BaMoS3 (P63/mmc), (10-10) facet, 17.3 Å film | GGA-PBEsol | net moment: 0.25 μB per atom
KRbSn2O3 (R-3m) | DFT-LDA (remark: doubtful: the cell and its end members may not have kept one structure) | energy of mixing from Rb2Sn2O3 and K2Sn2O3 in the R-3m structure: 2.685 meV/atom
Cu3AgI4 (P-43m), tellurium incorporated on the iodine sublattice, 6.25% Te | GGA-PBE | calculated widest gap near the Fermi level: 1.152 eV | calculated gap between filled and empty levels: 0.000 eV
clausthalite (PbSe), neutral antisite selenium on the lead sublattice, 32-atom cell | GGA-PBE | mean outward shift of the defect site's first shell of neighbours: -0.051 Å | largest shift of a host atom: 0.051 Å
Au (Fm-3m), (111) facet, 18.8 Å film | PBE+D3 (remark: doubtful: it includes the strain energy of another functional's geometry) | surface energy: 1.53 J/m² [experimental value: Au (fcc, Fm-3m): mean surface energy 1.4 J/m²]
Ga5AlAs6 (P3m1), germanium incorporated on the gallium sublattice (site 1 of 5), 1 in 15 | GGA-PBE (remark: doubtful) | substitution energy: 1.02 eV
In2AlAs3 (I-4m2), neutral antisite arsenic on the indium sublattice, 30-atom cell, from the pure elements | DFT-LDA (remark: doubtful: it includes the strain energy of another functional's geometry) | defect formation energy: 1.69 eV
ordered In0.5Ga0.5Se (R3m), two-dimensional structure, 2 layers | PBE+D3(BJ) (remark: doubtful) | electron affinity: 4.67 eV
ordered Sn0.5Ge0.5 (P3m1), silicon incorporated on the germanium sublattice (next to 4 Ge), 1 in 12 | optB88-vdW | substitution energy: 0.30 eV
MnVO4 (P21/c), (001) facet, 4.9 Å film | GGA-PBE | surface energy: 0.64 J/m²
In3P2Sb (P3m1), (11-20) surface, 6.6 Å film | HSE06 hybrid DFT | calculated smallest direct gap: 1.230 eV
ordered ZnS0.2Te0.8 (R3m) | r2SCAN meta-GGA | lattice constant a: 4.232 Å | lattice constant c: 51.66 Å
Ga3PAs2 (P3m1), (11-20) facet, 3.9 Å film | PBE0@PBE | ionization potential: 6.08 eV
CdZn5O6 (R3) | PBE+D3 | calculated widest gap near the Fermi level: 0.581 eV | calculated gap between filled and empty levels: 0.581 eV
W2Mo (Fmmm), (010) surface, 11.1 Å film | GGA-PBEsol | work function: 4.77 eV
WGeSi (I4mm), (110) facet, 4.6 Å film | vdW-DF (remark: doubtful) | density of states within about 0.2 eV of the Fermi level: 0.868 states/eV per atom
ordered W0.5Mo0.5O3 (Pm) | vdW-DF-C09 (remark: doubtful) | hole mass (harmonic mean over directions): 1.721 m_e
ordered Hf0.5Ti0.5MoSi2 (C2/m), neutral antisite molybdenum on the titanium sublattice, 32-atom cell | r2SCAN meta-GGA | density of states within about 0.4 eV of the Fermi level: 0.380 states/eV per atom
Y3NiPd2Al3 (P-6) | revPBE | density of states within about 0.4 eV of the Fermi level: 0.682 states/eV per atom
B1 MgO, (001) facet, 10.5 Å film | GGA-PBEsol | ionization potential: 5.27 eV [experimental value: MgO (Fm-3m): ionisation energy 6.7 eV (MIES)]
AgRu (P-6m2), (11-20) facet, 8.1 Å film | RPBE | density of states within about 0.2 eV of the Fermi level: 1.007 states/eV per atom
zinc-blende InP | GGA-PBE | longitudinal speed of sound in a polycrystal: 4.742 km/s | transverse speed of sound in a polycrystal: 2.633 km/s | elastic Debye temperature: 293.7 K [experimental value: longitudinal speed of sound 5.13 km/s (zincblende, 300 K), transverse speed of sound 3.1 km/s, Debye temperature 321 K (zincblende, 300 K)]
K2GeAs2 (C2/c), selenium incorporated on the arsenic sublattice, 1 in 12 | GGA-PBE | calculated widest gap near the Fermi level: 0.539 eV | calculated gap between filled and empty levels: 0.024 eV
Al2NP (R3m), (11-20) surface, 8.7 Å film | GGA-PBEsol | ionization potential: 5.04 eV